DFT results

When Sn2Ge6SeTe7 (space group P1) is calculated with DFT-PBEsol, the cell parameter a is 4.200 Å, the lattice constant b is 7.466 Å and the unit cell dimension c is 13.96 Å. We ran DFT-r2SCAN on a Ni dopant on a Mg site (NiMg) in CaIrO3-type magnesium metagermanate (substitution level 1/6) and found that its total spin magnetic moment of the cell is 2 Bohr magnetons and its highest spin magnetic moment among all atomic sites is 1.636 Bohr magnetons. We ran r2SCAN-L on a Cu dopant on a Ni site (CuNi) in Heusler LiNi2Ge (substitution level 1/16) (remark: doubtful: it includes the strain energy of another functional's geometry) and found that its substitution energy E_sub is 0.40 eV. We ran DFT (LDA) on HfZr3SiN2 (space group C2) and found that its density of states within about 0.4 eV of the Fermi energy is 0.538 states/eV per atom.